First-principles data

cubic Mg2VO4 (Fd-3m) by rVV10 => density of states within about 0.4 eV of the Fermi level 0.369 states/eV per atom, spin polarisation near the Fermi level 99.94 %, largest spin moment on one atom 0.945 μB
orthorhombic TaNbGe (Pnma), arsenic dopant on a germanium site, site fraction 1/8 by HSE => density of states within about 0.4 eV of the Fermi level 0.321 states/eV per atom
tetragonal Y2IrNi (P4/mmm), cobalt dopant on a nickel site, site fraction 1/8 by GGA-PBEsol => density of states within about 0.4 eV of the Fermi level 0.546 states/eV per atom
orthorhombic MnAu5Zn2 (Pbam), neutral antisite manganese on the zinc sublattice, supercell size: 32 atoms by r²SCAN => density of states within about 0.4 eV of the Fermi level 0.333 states/eV per atom, spin polarisation near the Fermi level -16.27 %, net spin moment of the cell 21.63 μB, largest spin moment on one atom 4.335 μB
triclinic SnSi6C2Ge5 (P1), neutral silicon-site vacancy (site 2 of 6), supercell size: 28 atoms by r2SCAN+rVV10 => density of states within about 0.4 eV of the Fermi level 0.197 states/eV per atom
Hf2PtGa2 (C2/m) by HSE => density of states within about 0.4 eV of the Fermi level 0.497 states/eV per atom
monoclinic FeCoNiAu3 (Pm) by r²SCAN => density of states within about 0.4 eV of the Fermi level 0.722 states/eV per atom, spin polarisation near the Fermi level -60.75 %, largest spin moment on one atom 3.282 μB, energy of mixing from FeCoNi4 and FeCoAu4 in the Amm2 structure 51.12 meV/atom
tetragonal Ba3Fe2O5Te (P4/mmm) by r²SCAN (remark: not the ground state) => density of states within about 0.4 eV of the Fermi level 0.318 states/eV per atom, spin polarisation near the Fermi level -55.63 %, largest spin moment on one atom 3.853 μB
trigonal Li9Mg2CoO3 (P-3m1) by AM05+U => density of states within about 0.4 eV of the Fermi level 0.484 states/eV per atom, spin polarisation near the Fermi level -41.23 %, largest spin moment on one atom 2.143 μB
tetragonal Ni4AuGa3 (P4/mmm), neutral antisite nickel on the gallium sublattice (site 2 of 3), supercell size: 32 atoms by r2SCAN+rVV10 => density of states within about 0.4 eV of the Fermi level 0.557 states/eV per atom
CaY2Al9 (R-3m), neutral Y-on-Al antisite (site 2 of 3), 48-atom cell by vdW-DF2 => density of states within about 0.4 eV of the Fermi level 0.477 states/eV per atom
BaFeNiP2O8 (R3) by r²SCAN => density of states within about 0.4 eV of the Fermi level 0.347 states/eV per atom, spin polarisation near the Fermi level -100 %, largest spin moment on one atom 3.677 μB, energy of mixing from BaFe2P2O8 and BaNi2P2O8 in the R-3 structure 30.91 meV/atom
nine-layer rhombohedral BaRuO3 by r2SCAN+D3(BJ)-ATM => density of states within about 0.4 eV of the Fermi level 0.587 states/eV per atom
Hf2FeSi2 (C2/m) by HSE => density of states within about 0.4 eV of the Fermi level 0.317 states/eV per atom
cubic ZrTiMoPd (F-43m), neutral molybdenum-site vacancy, supercell size: 32 atoms by rev-vdW-DF2 => density of states within about 0.4 eV of the Fermi level 0.736 states/eV per atom
BaMg2Au2 (I4/mmm), neutral Mg vacancy, 25-atom cell by r²SCAN => density of states within about 0.4 eV of the Fermi level 0.468 states/eV per atom